First-principles data

TiN(111) slab capped by a complete layer of NH in place of the next N plane, surface Ti atom (bonded to 3 N, and to O of the adsorbate; 0.7 Å above the adsorbate-free surface's top heavy atom) beside reacted H2O2 (split into O (on Ti) and H2O (with no bond to the surface)), 1.08 nm⁻² coverage by r²SCAN+rVV10 (remark: an idealized termination; other products may be lower) → shortest bond length Ti-N 1.97 Å, longest bond length Ti-N 1.98 Å, bond length Ti-O (to the adsorbate) 1.67 Å
cubic indium oxide, iridium substitutional on indium, In site of S₆ symmetry, charge state +1, 1 unpaired electrons, carrier scattering excluded by r²SCAN + T-matrix and Boltzmann transport (remark: this method missed its lab check on dopants that give free carriers; the defect's scattering is probably a little low; leaves out scattering by the defect's spin or reorientation) → threshold defect concentration (lowering the lattice thermal conductivity at 300 K by 10%) 1.9e+20 cm⁻³
hydroxylated monoclinic HfO2(001), with 7.6 bridging OH per nm², Cl atom (bonded to Si, and to Hf of the surface; accepting an H bond from O; one of 2 alike) of intact adsorbed SiCl4, coverage 0.95 per nm² by PBEsol ΔSCF on r²SCAN+rVV10 geometries (remark: its lab check passed, but had no case like this) → core-level Cl 2p3/2 binding energy (from the vacuum level of the adsorbate-free surface, calibrated to one measured line) 203.96 eV
the reaction Rh(C2H4)2(Cp)* → Rh(cyclo[CCHCHCHCH])(C2H4)2* + H* on Rh(211) precovered with 7.9 O per nm², 1.78 nm² cell by rev-vdW-DF2 (remark: the barrier may be too high, as the path starts above the reactants' lowest state) → C-H distance in the transition state (breaking bond) 1.64 Å, magnitude of the transition state's imaginary frequency (rigid slab) 658 cm-1, net Bader charge on the adsorbate in the transition state 0.12 e, zero-point correction to the forward barrier -0.18 eV
the reaction SiH3CH3* → SiH2CH3* + H* on Si-terminated Mo3Si(110) precovered with 7.4 Br per nm², 1.35 nm² cell by harmonic transition-state theory on r²SCAN+rVV10//rev-vdW-DF2 (remark: the same calculation in rev-vdW-DF2 missed its lab check on clean surfaces' barriers; the layer rearranges into a higher form than its reference, and a lower one may exist) → log10 of the forward rate constant in s⁻¹ (200 °C) 1.4, log10 of the forward rate constant in s⁻¹ (300 °C) 3.0, log10 of the forward rate constant in s⁻¹ (400 °C) 4.2, log10 of the backward rate constant in s⁻¹ (300 °C, per site at unit coverages) 6.5, log10 of the reaction probability per collision from the gas (300 °C, if the layer doesn't block it) -9.7
non-crystalline In–Ga–Zn oxide with [In]:[Ga]:[Zn] = 3:2:1, O atom (bonded to 3 In; 3.55 Å from the defect) at interstitial H (charge -1; as a hydroxyl; nearest metals Zn at 2.4 Å, Ga at 2.4 Å, Ga at 2.5 Å, Ga at 2.7 Å and In at 2.9 Å) by LAK on r²SCAN geometries (remark: such values missed their lab check; a learned potential made the glass; metals trap two of the electrons, and in HSE06 such forms are almost never as stable as charge +1; includes a lasting rearrangement of the glass) → quadrupole coupling C_Q of ¹⁷O 3.58 MHz
non-crystalline In–Ga–Zn oxide with [In]:[Ga]:[Zn] = 5:1:3, O atom (bonded to 1 In, 1 Ga and 2 Zn; 2.57 Å from the defect) at an O vacancy holding one H (charge -1; as H on metal; the missing O was bonded to 2 In and 2 Zn; nearest metals In at 1.7 Å, In at 2.0 Å, Zn at 2.3 Å, Zn at 2.9 Å and Ga at 3.6 Å) by r²SCAN (remark: not checked against measurements; a learned potential made the glass; it may ionize in a larger cell; metals trap two of the electrons, and in HSE06 such forms are almost never as stable as charge +1; without the cell's charged background, about 0.2 eV higher per unit of positive charge; with the core hole its sign may differ) → initial-state O 1s binding-energy shift (relative to its element's mean in the defect-free film) 0.23 eV, initial-state O 1s binding-energy shift (relative to the same atom without the defect) 0.04 eV
Ta (tantalum) (Im3̄m, cubic), randomly distributed F interstitials, N_defects/N_sites = 12.0/100 by GGA-PBEsol (remark: not fully relaxed) → typical distance from F to the nearest F 2.56 Å, typical distance from F to the nearest Ta 2.08 Å, typical distance from Ta to the nearest Ta 2.72 Å
Sn atom inserted into amorphous Ni₅₀Ta₅₀, initial guess: largest voids, structure relaxed, mean across sites by RPBE on r²SCAN geometries (remark: the same calculation in r2SCAN missed its lab check; a learned potential made the glass; some hops end in hardly any well; single hops understate the barrier to diffusion) → barrier of the easiest single hop 1.54 eV
reaction MoO2(acac)2* → MoO(acac)2* + O* on Mo(321) precovered with 5.4 CO per nm², 1.67 nm² cell, acac: acetylacetonate by harmonic transition-state theory on rev-vdW-DF2 (remark: this method missed its lab check on clean surfaces' barriers; the surface itself rearranges; the layer rearranges into a higher form than its reference, and a lower one may exist; may be too fast, as any rise to the separated fragments isn't counted) → log10 of the forward rate constant in s⁻¹ (200 °C) 7.0, log10 of the forward rate constant in s⁻¹ (300 °C) 8.2, log10 of the forward rate constant in s⁻¹ (400 °C) 9.0, log10 of the reaction probability per collision from the gas (300 °C, if the layer doesn't block it) 0.0
Mn substituting for W next to O substituting for Se in free-standing single-layer 2H-WSe₂ by r²SCAN+rVV10 (remark: not checked against measurements) → binding energy (positive if they attract) (between neutral defects) 0.03 eV
Cu_Si substitutional defect at the coincidence-site interface of B20-type CoSi(001) and Ti-terminated TiN(111), solute coverage 1 atom per 1.15 nm², 6:15 coincidence cell, 0° rotation, TiN strained 1.5% and -2.4% by RPBE (remark: the same calculation in r2SCAN missed its lab check; an idealized interface, with no sites tried inside the TiN; the interface was relaxed in a higher electronic state; the conductor would break within itself first) → Rice-Wang change in the work of separation per solute atom (negative if embrittling) (solute on the CoSi fracture surface) 0.53 eV
Zr (P63/mmc), C migration by the interstitial mechanism, at the highest saddle for diffusion in three dimensions, C next to 5 Zr by r²SCAN → shortest C-Zr distance 2.13 Å, distance of C from the nearest ideal Zr site 1.71 Å, length of C's hop 1.88 Å
amorphous In-Ga mixed oxide with a molar In-to-Ga ratio of 1:2, O atom (bonded to 3 Ga; 2.88 Å from the defect) at interstitial H (charge -1; as a hydroxyl; nearest metals Ga at 2.3 Å, Ga at 2.4 Å, Ga at 2.6 Å, Ga at 3.0 Å and In at 3.3 Å) by HSE06 on r²SCAN geometries (remark: such values missed their lab check; a learned potential made the glass; metals trap two of the electrons, and in HSE06 such forms are almost never as stable as charge +1) → quadrupole coupling C_Q of ¹⁷O 5.38 MHz
the gas-phase abstraction Al(CH3)2Cl + O → Al(CH2)(CH3)Cl + OH by ωB97M-V//ωB97X-D3(BJ) (remark: this method missed its lab check on activation energies; the saddle lies below the separated products) → activation enthalpy at 298 K (from separated reactants, triplet path) -100.8 kJ/mol
hydroxylated α-Al2O3(0001), with 15.3 bridging OH per nm², reaction O-H* + BMe3 → O-BMe2* + CH4 (first ligand exchange), 1.37 nm² cell by rev-vdW-DF2//r²SCAN+rVV10 (remark: not checked against measurements) → adsorption energy before reaction (negative if bound) -0.48 eV, reaction energy (from the separated reactants to the separated products) -1.24 eV, reaction energy (from the separated reactants to the adsorbed products, before desorption) -1.42 eV, desorption energy of the gaseous product 0.18 eV
pristine NiAl (110) facet, C atom (in a molecule with no bond to the surface; bonded to 3 H and N; C-N 1.45 Å; one of 2 alike) of intact adsorbed Ta(NMe2)5, 1.08 nm⁻² coverage by r²SCAN ΔSCF on r²SCAN+rVV10 geometries (remark: not checked against measurements; the hole is probably overscreened in this small cell; a charge-transfer final state, so the main line may lie higher) → core-level C 1s binding-energy shift (relative to C bonded to 3 H and N in gaseous Ta(NMe2)5, after adding the adsorbate-free surface's work function) 0.71 eV, final-state (screening) part of the C 1s shift (relative to C bonded to 3 H and N in gaseous Ta(NMe2)5, after adding the adsorbate-free surface's work function) -0.38 eV
Si(110) with an on-top H monolayer (one per top Si) plus an additional 2.4 HF per nm², recoil ejection of H from the surface, 1.25 nm² slab at 0 K, H launched at 3.897 eV along the outward normal from 0.70 Å below the top atom, 1 bond to substrate Si, single run by r²SCAN molecular dynamics → magnetic moment within the H's atomic spheres (at 2.07 fs) 0.00 μB, magnetic moment within the H's atomic spheres (at 4.71 fs) 0.00 μB, magnetic moment within the H's atomic spheres (at 8.57 fs) 0.31 μB, magnetic moment within the H's atomic spheres (at 13.94 fs) 0.35 μB
reaction in water in which H₂O₂, acting with HCl, oxidizes the Si–Ge bond of SiH(GeH₃)(OH)-GeH₃ (a molecular model of SiGe), extra explicit H2O: 3, etchant: 1 M and preassociated, oxidation: multistep by ωB97M-V/SMD//B3LYP-D4 (remark: this method missed its lab check; ωB97M-V's barriers for Ge and SiGe are far above those from measured etch rates) → gas-phase electronic part of the Gibbs energy barrier at 25 °C 63.5 kJ/mol, continuum solvation part of the Gibbs energy barrier at 25 °C -26.5 kJ/mol, zero-point part of the Gibbs energy barrier at 25 °C 1.2 kJ/mol, thermal enthalpy part of the Gibbs energy barrier at 25 °C -0.1 kJ/mol, entropic (-TΔS) part of the Gibbs energy barrier at 25 °C 55.1 kJ/mol
reconstructed hydroxylated tetragonal SrTiO₃(001), SrO-terminated, with OH bridging two Sr and lattice OH, after replacing 1.7 OH per nm² by Cl, removal of one surface atom as SrCl2(g), 1.21 nm² supercell by rev-vdW-DF2//r²SCAN+rVV10 (remark: not checked against measurements; an upper bound) → removal energy (at the easiest site found, with any ligands taken from the surface) 4.43 eV
MoN (molybdenum mononitride) (Pnma, orthorhombic), sulfur hopping between interstitial positions, in its stable configuration S displaces N and occupies its site, along [010], where diffusion is fastest by r²SCAN + harmonic transition-state theory (remark: not checked against measurements; the small cell strains the interstitial, raising its energy; the barrier along one axis is at rougher settings; a lower path may have been missed; most of the impurity would be trapped at vacancies, so a measured diffusivity would be lower) → log10 of the diffusivity in m²/s (100 °C) -68.3, log10 of the diffusivity in m²/s (400 °C) -41.1, log10 of the diffusivity in m²/s (800 °C) -28.4, activation energy of diffusion (Arrhenius slope at 400 °C) 4.52 eV, log10 of the diffusion prefactor D0 in m²/s (400 °C) -7.2
clean Pt(111) surface, surface Pt atom (bonded to H and 9 Pt; 0.1 Å above the adsorbate-free surface's top heavy atom) beside the adsorbed product of the step OH* → O* + H* (earlier: OH is adsorbed alone), 0.94 nm⁻² coverage by r²SCAN ΔSCF on r²SCAN+rVV10 geometries (remark: the program warned about the relaxation's electronic state; the product may have lower forms) → core-level Pt 4f7/2 binding energy (from the Fermi level, calibrated to one measured line) 71.61 eV, core-level Pt 4f7/2 binding-energy shift (relative to the substrate's own line) 0.55 eV, initial-state part of the Pt 4f7/2 shift (relative to the substrate's own line) 0.06 eV, final-state (screening) part of the Pt 4f7/2 shift (relative to the substrate's own line) 0.49 eV
HCl attack on an InF₂(H₂O)-NHIn(OH)₂(H₂O) cluster representing InN with In–N bond rupture in aqueous medium, reactants plus 3 explicit H2O, preformed etchant complex conc. 1 M, incoming group attaches to the metal first by ωB97M-V/SMD//B3LYP-D4 (remark: this method missed its lab check; the change with temperature is unreliable; the metal has fewer neighbors than in many solids, so may react far more easily than its film; the metal may hold too few waters; ωB97M-V's barriers on metals are below measured ones; forms with a further bridge, which can be much lower, were left out) → Gibbs energy barrier at 80 °C (largest rise from the reactants or any minimum reached first) 77.1 kJ/mol, log10 of the Eyring rate per bond in s⁻¹ (80 °C, 1 mol/L of preassociated etchant) 1.5
amorphous SiO₂ with 4.1 OH/nm², reaction O-H* + O-AlBr2* → (O)2AlBr* + HBr (later ligand exchange; following O-H* + AlBr3 → O-AlBr2* + HBr; the grafted Al is bonded to one O and one OH of the surface), 1.45 nm² supercell by r²SCAN+rVV10 (remark: not checked against measurements; one patch of a glass that a learned potential made; other bonds change too) → reaction energy (to the separated products) 1.85 eV, reaction energy (to the adsorbed products, before desorption) 0.97 eV, desorption energy of the gaseous product 0.89 eV
clean Ru(0001) surface, O atom (bonded to P, and to Ru of the surface) of intact adsorbed BuPO3H2, 0.63 nm⁻² coverage by r²SCAN+rVV10 → bond length O-P 1.50 Å, bond length O-Ru (to the surface) 2.14 Å, height above the adsorbate-free surface's top heavy atom 2.1 Å
amorphous InGaZnO₄ with a surface OH density of 6.9 nm⁻², reaction O-H* + Sn(iPr)(NMe2)3 → O-Sn(iPr)(NMe2)2* + HNMe2 (first ligand exchange), cell area 1.16 nm² by RPBE//r²SCAN+rVV10 (remark: r2SCAN+rVV10 missed its lab check on barriers; a barrierless path may exist; one patch of a glass that a learned potential made) → activation barrier (from the adsorbed state) 0.28 eV, transition-state energy (relative to the separated reactants) 1.05 eV, reverse barrier (from the adsorbed products) 0.67 eV, overall barrier (largest rise from any state to a later one, desorption included) 1.05 eV
the gas-phase protolysis Cu(hfac)(vtms) + N2H4 → Cu(NH2NH)(vtms) + Hhfac, Hhfac: hexafluoroacetylacetone (enol), hfac: hexafluoroacetylacetonate, vtms: vinyltrimethylsilane, SiC5H12 by ωB97X-D3(BJ) → Cu-O distance (reacting bond in the first reactant) 1.97 Å, Cu-O Mayer bond order (reacting bond in the first reactant) 0.84, Hirshfeld charge on the Cu in the first reactant 0.46 e, H-N distance (reacting bond in the second reactant) 1.02 Å, H-N Mayer bond order (reacting bond in the second reactant) 0.99
AlAs (aluminum arsenide) (F4̄3m, cubic), under isotropic tensile stress by r²SCAN → distance between the Al-As neighbours that the load stretches most (at 10% mean linear strain) 2.703 Å, distance between the Al-As neighbours that the load stretches most (at 12% mean linear strain) 2.752 Å, distance between the Al-As neighbours that the load stretches most (at 14% mean linear strain) 2.801 Å, distance between the Al-As neighbours that the load stretches most (at 16% mean linear strain) 2.851 Å, distance between the Al-As neighbours that the load stretches most (at 18% mean linear strain) 2.900 Å, distance between the Al-As neighbours that the load stretches most (at 20% mean linear strain) 2.949 Å
zinc-blende boron phosphide (F4̄3m, cubic), tin substitutional on boron, in the q = +1 charge state by PBEsol (partly with r²SCAN force constants) + T-matrix (remark: not checked against measurements; from a small supercell, whose images affect the defect strongly) → lowest resonant phonon-scattering frequency (sharp or broad, from the scattering phase shifts) 3.5 THz
AlN (aluminum nitride), hafnium substitutional on aluminum next to interstitial nitrogen, charge 0, Cs symmetry, local vibrational mode: the only one by r²SCAN → isotope shift of the harmonic wavenumber (¹⁵N in place of ¹⁴N at the defect's N) -16.8 cm-1, isotope shift of the harmonic wavenumber (¹⁵N in place of ¹⁴N at an N 1.49 Å from the defect's N) -16.0 cm-1
single Mg atom on free-standing monolayer 1H-MoTe₂ with a single Mo vacancy by HSE06+rVV10 on r²SCAN+rVV10 geometries (remark: not checked against measurements; leaving the opening costs more) → barrier to pass through the sheet from where it lands 0.00 eV
O vacancy near the Al₂O₃/In-terminated InAs(001) interface, 1.1 Å into the amorphous Al2O3 from interface 2, the lower cation-terminated (001) face of InAs against Al2O3, at a site bonded to 2 Al + 1 In by HSE (remark: one site in one model; shallow levels aren't counted; a lower structure may be missing) → stable charge across the gap of InAs 2 e